Calculated properties

We ran optB86b-vdW on a bilayer heterojunction with a GaS top layer and a polar CuGaP$_{2}$Se$_{6}$ bottom layer (√3×√3 on 1×1 cells, rotated by 30°, the polar layer strained to fit, the polar layer's dipole away from GaS, which lies on its side without the Cu) (remark: not checked against measurements; the polarity is only the starting one, as the polar layer doesn't keep both; sensitive to the choice of valence shells) and found that its interlayer binding energy per unit area is 20.43 meV/Å² and its perpendicular distance between facing atomic planes of neighbouring layers is 3.170 Å.
We ran rev-vdW-DF2 on WSe$_{2}$, 5 layers, stacking AbA BcB CbC AcA CaC (sites lettered from the bottom, anions in capitals) (remark: not checked against measurements; sensitive to the choice of valence shells) and found that its binding energy per pair of adjacent layers is 22.79 meV/Å².
When monolayer PtSe2 on a polar monolayer of CuGaP2Se6 (√3×√3 on 1×1 cells, rotated by 30°, the polar layer strained to fit, the polar layer's dipole away from PtSe2, which lies on its side without the Cu) is calculated with optB86b-vdW (remark: not checked against measurements; sensitive to the choice of valence shells), the interlayer binding energy per unit area is 22.13 meV/Å² and the perpendicular distance between facing atomic planes of neighbouring layers is 2.960 Å.
We ran optB86b-vdW on an antiparallel bilayer of WSi2N4 sliding from AbBcBbA BaAcAaB to AbBcBbA CbBaBbC stacking (sites lettered from the bottom, anions in capitals) (remark: not checked against measurements; this method probably binds layers somewhat too strongly) and found that its interlayer binding energy (in AbBcBbA BaAcAaB stacking) is 29.87 meV/Å², its sliding barrier (out of AbBcBbA BaAcAaB stacking) is 39.60 meV per unit cell, its sliding barrier per area (out of AbBcBbA BaAcAaB stacking) is 5.406 meV/Å² and its sliding barrier (out of AbBcBbA CbBaBbC stacking) is 0.62 meV per unit cell.
When a parallel bilayer of CdI2-type ZnBr2 on ZrS2 sliding from AbC AbC to AbC BcA stacking (sites lettered from the bottom, anions in capitals, strained to a common lattice) is calculated with optB86b-vdW (remark: not checked against measurements; sensitive to the choice of valence shells), the interlayer binding energy (AbC AbC stacking) is 19.29 meV/Å², the sliding energy barrier from AbC AbC stacking is 18.07 meV per unit cell, the area-normalized sliding barrier from AbC AbC stacking is 1.537 meV/Å², the sliding barrier out of AbC BcA stacking is 6.15 meV per unit cell and the peak shear stress τ$_{max}$, sliding from the AbC AbC stacking is 314 MPa.
We ran rev-vdW-DF2 on a 4-layer stack of WS2 in AbA BaB AbA BaB stacking (sites lettered from the bottom, anions in capitals) (remark: not checked against measurements; this method probably binds layers somewhat too strongly) and found that its binding energy per pair of adjacent layers is 22.83 meV/Å².